β-Si3N4, Si_N–H_i complex, charge +1, spin 1/2, on the N site with 3 Si at a mean 1.74 Å, about Cs symmetry, nucleus: N with 3 Si at 1.68 to 1.73 Å, 3.12 Å from the atom with the most spin by hybrid DFT (HSE06) (remark: this charge is never the stable one) → ¹⁴N Fermi contact hyperfine constant 14.8 MHz, ¹⁴N anisotropic hyperfine constant b (A∥ = a + 2b) 2.14 MHz, e²Qq/h (¹⁴N) -2.00 MHz, asymmetry parameter of the electric-field-gradient (EFG) tensor 0.32, site spin magnetisation (Voronoi-cell integration) 0.046 electrons, s contribution to the site's PAW-sphere spin magnetisation 0.005 electrons
the gas-phase dissociation SnH(NH2)3 → SnH(NH2)2 + NH2 by r²SCAN-D4//ωB97X-D3(BJ) (remark: not checked against measurements) → BDE at 0 K 2.85 eV
Zr adatom on a free-standing 1H-NbS2 monolayer with a V_S2 column vacancy (top and bottom S of the same column missing), adatom binding site, substrate supercell of 46 atoms by rev-vdW-DF2 → work function Φ from the vacuum level on the atom's side 5.36 eV
low-density amorphous InGaZnO4 (4.75 g/cm³), Ga atom (neighbours O at 1.82, 1.83, 1.85 and 1.88 Å; nearest metal Ga at 2.85 Å; 4.77 Å from the defect) at an O vacancy holding one H (charge 0; as H on metal; the missing O was bonded to 2 In and 1 Ga; nearest metals Ga at 1.7 Å, In at 2.7 Å, Zn at 3.3 Å, Ga at 3.3 Å and In at 3.4 Å) by HSE06 on r²SCAN geometries (remark: not checked against measurements; a learned potential made the glass; this method's Ga and In couplings were 30 to 70% too small in two measured radicals; the isotropic part lacks core polarization) → a_iso for ⁶⁹Ga 44.7 MHz, principal value of A(⁶⁹Ga) with the smallest magnitude 42.4 MHz, principal ⁶⁹Ga hyperfine coupling constant of intermediate magnitude 42.8 MHz, principal ⁶⁹Ga HFCC (largest in magnitude) 48.9 MHz
Ta (space group Im-3m), under a constant hydrostatic pressure of 4 GPa, in tension along [111], other stresses relaxed, stress and strain counted from the hydrostatic state by DFT (r2SCAN) (remark: the structure may change to another form before the highest stress) → frequency of the softest non-translational phonon mode in a small supercell under 20% tensile strain (negative values denote imaginary modes) 0.24 THz
gas-phase reaction WO(NMe2)4 → WO(NMe2)3 + NMe2 by CCSD(T)//PBE0-D3(BJ) (remark: not checked against measurements) → bond dissociation enthalpy, ΔH_298 229.2 kJ mol⁻¹
the gas-phase reaction Ga(acac)3 + HF → GaF(acac)2 + Hacac, acac: acetylacetonato by transition-state theory on ωB97M(2)//PBE0-D3(BJ) (remark: not checked against measurements; the barrier from the reactants' complex may be much higher) → log10 of the pseudo-first-order rate constant in s⁻¹ at 100 Pa of co-reactant and 200 °C -4.5, log10 of the pseudo-first-order rate constant in s⁻¹ at 100 Pa of co-reactant and 300 °C -3.3, log10 of the pseudo-first-order rate constant in s⁻¹ at 100 Pa of co-reactant and 400 °C -2.4
4H-SiC (space group P6_3mc, #186), V_Si–O_i complex, 4H polytype, charge +1, spin 1/2, on the hexagonal site of Si, about Cs symmetry, nucleus: C with 4 Si at 1.88 to 1.89 Å, 2.89 Å from the atom with the most spin by r²SCAN on HSE06 geometries (remark: a lower, rearranged state exists; in a test radical the isotropic part was over 25% off the all-electron value) → carbon-13 contact hyperfine coupling 17.9 MHz, b(¹³C) (where A∥ = a + 2b) 4.63 MHz
thermally activated atomic layer deposition of Ru on the (0001) face of ruthenium from bis(ethylcyclopentadienyl)ruthenium(II), followed by O2 and then H2, doses: 10 Pa for 2 s then 100 Pa for 10 s then 100 Pa for 10 s, with 5 s purges by a mean-field microkinetic model on RPBE//rev-vdW-DF2 (worse than guessing on published processes) (remark: this model missed its lab check; the model has no sink for the precursor's carbon, so any that stays limits growth; no growth of Ru; that may be false, as this functional puts deposition too far uphill) → net Ru deposition per ALD cycle at 200 °C 0.00 atoms/nm², net Ru deposition per ALD cycle at 300 °C 0.00 atoms/nm²
cubic AlP, As_Al defect, q = +2, n_def = 1 × 10²⁰ cm⁻³, no scattering by free carriers by HSE06 (partly with r²SCAN force constants) + T-matrix and Boltzmann transport (remark: the same calculation in r2SCAN missed its lab check on dopants that give free carriers; the defect's scattering is probably a little low) → mean phonon-defect scattering rate τ⁻¹ at 1 THz from the force-constant perturbation V_K alone 0.018 ns⁻¹, mean phonon-defect scattering rate τ⁻¹ at 1.5 THz from the force-constant perturbation V_K alone 0.12 ns⁻¹, mean phonon-defect scattering rate τ⁻¹ at 2 THz from the force-constant perturbation V_K alone 0.45 ns⁻¹, mean phonon-defect scattering rate τ⁻¹ at 3 THz from the force-constant perturbation V_K alone 5.7 ns⁻¹, mean phonon-defect scattering rate τ⁻¹ at 4 THz from the force-constant perturbation V_K alone 33 ns⁻¹, mean phonon-defect scattering rate τ⁻¹ at 6 THz from the force-constant perturbation V_K alone 30 ns⁻¹
otherwise H-terminated GaN(0001) under +1.5% in-plane strain, reaction CH3* + H* → CH4(g) (recombinative desorption) at two neighbouring top atoms (Ga-CH3 and Ga-H), 75% H coverage of the top-layer atoms, lateral cell area 1.08 nm² by rev-vdW-DF2//r²SCAN+rVV10 (remark: not checked against measurements) → reaction energy with products at infinite separation 1.91 eV, ΔE_r to the adsorbed product state, prior to desorption 1.64 eV, desorption energy of the gaseous product 0.27 eV
free-standing (001) slab of monoclinic (P21/c) HfO2 with 6 cation layers, surface loading of 2 NH3 for every 26 Å² of each face by r²SCAN+rVV10 (remark: not checked against measurements) → CN_eff (cation layer 1 from the surface, two-face average) 6.6, CN_eff (cation layer 2 from the surface, two-face average) 6.7, CN_eff (cation layer 3 from the surface, two-face average) 6.8
clean W(110) surface, reaction [C5H14NSi]* + Hf(NMe2)4 → NMe2* + [C5H14NSi]Hf(NMe2)3* (Hf(NMe2)4 = tetrakis(dimethylamido)hafnium) at a full inhibitor layer of (dimethylamino)trimethylsilane (bound by SiMe3(NMe2) → SiC5H14N* + ½ H2; 2.0 per nm²), 1.48 nm² supercell, gas pressure 10 Pa by transition-state theory on r²SCAN+rVV10 (remark: not checked against measurements; the product can fall back, so it assumes a further step that takes 1 s; with estimated vibrations) → log10(r_net / s⁻¹) per site at 150 °C, competing reactions neglected -26.1, log10(r_net / s⁻¹) per site at 250 °C, competing reactions neglected -22.5, log10(r_net / s⁻¹) per site at 350 °C, competing reactions neglected -21.0
OH-terminated amorphous SiO2 (4.1 OH nm⁻²), N atom (in C10H31N5Ta; bonded to H, 2 C and Ta) of reacted Ta(NMe2)5 (turned into C10H31N5Ta (with H from the slab, on O)), adsorbed at an areal density of 0.69/nm² by r²SCAN on r²SCAN+rVV10 geometries (remark: one small patch, and a learned potential made the glass; the surface is metastable, as it has a lower form; other products may be lower) → Bader charge on N in the ground state -1.18 e, Bader charge on N in the core-hole state, including the charge of the hole -1.17 e, Bader electrons gained by the adsorbate upon core-hole creation (overestimates the charge transfer) 0.05
pristine MgO (100) facet, O atom (bonded to H and O, and to Mg of the surface; donating an H bond to O; one of 2 alike) of intact adsorbed H2O2, adsorbed at an areal density of 0.71/nm² by r²SCAN ΔSCF on r²SCAN+rVV10 geometries (remark: not checked against measurements; less sure, as electrons probably drifted into a level that the hole pulls down) → O 1s core-electron binding energy shift (ΔCEBE) from the O with bonded neighbours H and O in H2O2 vapour -3.22 eV, final-state (screening) part of the O 1s shift (relative to O bonded to H and O in gaseous H2O2) -2.27 eV
amorphous In-Ga-Zn oxide (In:Ga:Zn = 2:1:2), O atom (bonded to 1 Ga and 2 Zn; 3.86 Å from the defect) at an O vacancy (charge +2; the missing O was bonded to 3 In and 1 Zn; nearest metals In at 2.1 Å, Zn at 2.1 Å, In at 2.3 Å, In at 2.7 Å and In at 3.3 Å) by DFT (r2SCAN) (remark: not checked against measurements; a learned potential made the glass; without the cell's charged background, about 0.2 eV higher per unit of positive charge; with the core hole its sign may differ) → O 1s XPS binding energy shift (initial-state approximation) referenced to the mean of all O sites in the defect-free film -0.63 eV, O 1s binding energy shift in the initial-state approximation, relative to the same atom without the defect -0.32 eV
amorphous HfO2 on an amorphous InGa3Zn2O8 substrate, In atom (bonded to 3 O at 2.08 to 2.16 Å and 1 N at 2.16 Å; bonded to the added N; 6.0 Å into the amorphous InGa3Zn2O8 from the interface) at an O vacancy with added N (charge -1; 6.2 Å into the amorphous InGa3Zn2O8 from the interface) in a stack by hybrid DFT (HSE06) (remark: one small model of the interface; includes a wider rearrangement of the stack) → ground-state IAO charge of In 1.16 e
cleavage of bromine from surface-bound SiBr2, with SiBr and Br both staying adsorbed, on Mo3Si(110) terminated by silicon by harmonic transition-state theory on optB88-vdW//rev-vdW-DF2 (remark: the same calculation in rev-vdW-DF2 missed its lab check on barriers) → log10(k_f/s⁻¹) at 200 °C 10.2, log10(k_f/s⁻¹) at 300 °C 10.7, log10(k_f/s⁻¹) at 400 °C 11.1, log10(k_rev/s⁻¹) at 300 °C, per site at unit coverages 10.0, log10 of the fraction of gas-phase collisions with the surface that lead to reaction at 300 °C 0.0
the aqueous cleavage of the Zn-O bond of Zn(OH)(H2O)2-OGa(OH)2(H2O) (a cluster model of an oxide of In, Ga, Zn or Sn, such as IGZO or ITO) by water, 3 further explicit waters, in pure water, hydrolysis by LC-ωPBE-D3(BJ)/SMD//B3LYP-D4 (remark: this method missed its lab check; the change with temperature is unreliable; the metal has fewer neighbors than in many solids, so may react far more easily than its film; the metal may hold too few waters; ωB97M-V's barriers on metals are below measured ones; forms with a further bridge, which can be much lower, were left out) → per-bond log10 TST rate (rate in s⁻¹) in water alone at T = 80 °C 6.8, per-bond log10 TST rate (rate in s⁻¹) in water alone at T = 160 °C 6.2
amorphous indium gallium zinc oxide with an atomic ratio of In:Ga:Zn = 1:3:6, Zn atom (neighbours O at 1.90, 1.90, 2.04 and 2.19 Å; nearest metal Ga at 2.82 Å; 2.99 Å from the defect) at interstitial H (charge +1; as a hydroxyl; nearest metals Zn at 2.5 Å, Zn at 2.5 Å, In at 2.7 Å, Ga at 2.9 Å and Zn at 3.0 Å) by DFT (r2SCAN) (remark: not checked against measurements; a learned potential made the glass; the structure isn't a minimum in HSE06; without the cell's charged background, about 0.2 eV higher per unit of positive charge; with the core hole its sign may differ) → Zn 1s XPS binding energy shift (initial-state approximation) referenced to the mean of all Zn sites in the defect-free film 0.39 eV, Zn 1s binding energy shift in the initial-state approximation, relative to the same atom without the defect 0.36 eV
cyclo[C(CH2CH3)(SiCl)CHCHCHCH] adsorbed on the mixed Ru/Si-terminated (110) surface of CsCl-type RuSi by RPBE//rev-vdW-DF2 (remark: the same calculation in rev-vdW-DF2 missed its lab check) → energy of formation from CH4(g), SiH4(g), HCl(g) and H2(g) 7.37 eV
ZrO2 (polar orthorhombic, No. 29) doped with La and Nb on 6.25% and 6.25% of the cation sites respectively, relaxed lattice parameters and positions (zero stress), one Zr28La2Nb2O64 SQS, no configurational averaging by r²SCAN+rVV10 → cell volume normalized per cation site 34.51 Å^3, average anion off-centering along the polar direction, relative to the fluorite sites 0.280 Å
CO adsorbed on CoSi2(110) exposing both Co and Si atoms by detailed balance with unit sticking on r²SCAN+rVV10//rev-vdW-DF2 (remark: the same calculation in rev-vdW-DF2 missed its lab check on binding energies) → log₁₀ of the desorption rate coefficient in s⁻¹ at 200 °C -3.2, log₁₀ of the desorption rate coefficient in s⁻¹ at 300 °C 0.1, log₁₀ of the desorption rate coefficient in s⁻¹ at 400 °C 2.4
amorphous indium gallium zinc oxide with an atomic ratio of In:Ga:Zn = 1:4:1, Ga atom (bonded to 4 O; 3.32 Å from the defect) at an O vacancy (charge 0; the missing O was bonded to 1 In and 2 Ga; nearest metals Ga at 1.6 Å, Ga at 1.7 Å, In at 2.0 Å, Ga at 3.0 Å and Ga at 3.3 Å) by HSE06 on r²SCAN geometries (remark: such values missed their lab check; a learned potential made the glass) → C_Q(⁷¹Ga) -18.1 MHz
Ir ad-cluster of 5 atoms on Cu(100), lowest-energy structure lying parallel to the surface by r²SCAN+rVV10 → closest Ir···Ir contact within the cluster 2.42 Å, distance to the nearest surface Cu atom 2.48 Å, net atomic charge summed over the cluster, Bader method -1.30 e, sum of the Hirshfeld spin moments of the cluster atoms 2.9 μB, cluster adhesion energy referenced to the unrelaxed gas-phase cluster in its supported shape (positive means bound) 14.09 eV
bare Au(111) surface, ordered monolayer of the phosphonic acid C12H27O3P (R-PO(OH)2 → RPO3H* + ½ H2, R = dodecyl) by rev-vdW-DF2 (remark: this kind of calculation missed its lab check; without the herringbone reconstruction) → grafting density giving the lowest per-molecule energy (of 3.43, 3.92 and 4.58) 4.58 molecules/nm²
5-layer stack of BN in Ab Ca Ab Bc Cb stacking, anion positions in capital letters, lowest atomic plane first by optB86b-vdW (remark: not checked against measurements) → change in average atomic-site electrostatic potential from layer 1 to layer 2 (numbered from the bottom up) -112.5 mV, change in average atomic-site electrostatic potential from layer 2 to layer 3 (numbered from the bottom up) 141.5 mV, change in average atomic-site electrostatic potential from layer 3 to layer 4 (numbered from the bottom up) 143.0 mV, change in average atomic-site electrostatic potential from layer 4 to layer 5 (numbered from the bottom up) -19.2 mV
gas-phase dissociation ReO3Me⁻ → ReO2Me⁻ + O by ωB97M-V//ωB97X-D3(BJ) (remark: not checked against measurements) → fragmentation energy at 0 K 5.64 eV
neutral W atom interacting with a neutral Hg atom in vacuum, lowest state found, referenced to the free atoms by scalar-relativistic CCSD(T) (remark: not checked against measurements; lacks spin-orbit coupling, which matters here) → interaction potential at an internuclear distance of 2.2 Å 1.805 eV, interaction potential at an internuclear distance of 2.4 Å 0.372 eV, interaction potential at an internuclear distance of 2.6 Å -0.186 eV, interaction potential at an internuclear distance of 2.8 Å -0.348 eV
amorphous indium gallium zinc oxide with an atomic ratio of In:Ga:Zn = 4:2:3, In atom (bonded to 5 O; to 6 O without the defect; 2.44 Å from the defect) at interstitial H (charge +1; as a hydroxyl; nearest metals Zn at 2.3 Å, In at 2.4 Å, Ga at 2.5 Å, Zn at 2.7 Å and In at 3.0 Å) by LAK on r²SCAN geometries (remark: such values missed their lab check, which had only other elements; a learned potential made the glass; includes a lasting rearrangement of the glass) → C_Q (e²qQ/h) of ¹¹⁵In -260 MHz
180° domain wall on (010) in ferroelectric orthorhombic Pca2_1 Hf0.5Zr0.5O2 with Zr substituted for Hf at the wall, with the tetragonal pattern kept and the polar layers in register, cations ordered in planes that alternate along c, at -2% biaxial strain across the polar axis, charge 0, defect at (0, 0, 0) of the non-polar parent's cell, one defect per 53 Å² of wall, wall moving with oxygen staying in its cation tetrahedron by LDA on r²SCAN+rVV10 geometries (remark: not checked against measurements) → pristine-wall migration barrier for the same area of wall 0.204 eV
Si(110) covered with hydrogen except at the reacting site, band of the antisymmetric Si-H stretch of SiH3 bonded to Ge (2 modes per cell) at the reacting site after the step Si2H6(g) → SiH3* + SiH3* (at two bonded surface atoms (bare Ge and bare Ge)), simulation cell of 1.3 nm² by DFT-PBEsol (remark: not checked against measurements; the product may have lower forms; rough, from few k-points) → IR intensity per cell summed over both in-plane directions 200 km/mol